DFT results

PBE+D3(BJ) run on zinc blende GaP, neutral missing Ga atom (VGa), supercell size: 32 atoms (remark: doubtful: the moment doesn't fit the electron count, so bands are partly filled on this k-mesh) finished: net spin moment of the cell = 1.872 μB, largest spin moment on one atom = 0.130 μB
SevenNet-0 (machine-learned potential) run on AsPV2O8 in Amm2 finished: bulk modulus = 86 GPa